{"formula": "Nb₇Cr₃", "sg": "C2/m, No. 12", "xc": "SevenNet-l3i5 (machine-learned potential)", "remark": "doubtful: it relaxed to a cell whose proportions differ from the given one's by over 8%", "shear modulus (Hill average) [GPa]": 36.74, "Young's modulus (Hill average) [GPa]": 102.8, "Poisson's ratio (Hill average)": 0.399, "longitudinal speed of sound in a polycrystal [km/s]": 5.240, "transverse speed of sound in a polycrystal [km/s]": 2.147, "elastic Debye temperature [K]": 282.5}
{"formula": "W₂TaZrC₄", "sg": "C2/m, No. 12", "case": "at 3 GPa", "xc": "r2SCAN meta-GGA", "theoretical band gap [eV]": 0.0}